DFT results

Crystal	Symmetry	System	Theory	Result
Mg<sub>3</sub>ZnS<sub>3</sub>Se	Pmm2	-3% biaxial strain in the (001) plane	GLLB-SC	electron effective mass 0.27 m₀
YCuTe<sub>2</sub>	P3m1	+2.4% biaxial strain in the (10-10) plane	DFT-LDA	mean atomic volume 27.2 Å³ per atom
TiCoNiAl	Pmmm	-	DFT (PBE)	formation enthalpy -0.50 eV atom⁻¹
Ni<sub>2</sub>Pd<sub>4</sub>Ge<sub>2</sub>Si	Pm	-	DFT (PBE)	mean atomic volume 14.3 Å³ per atom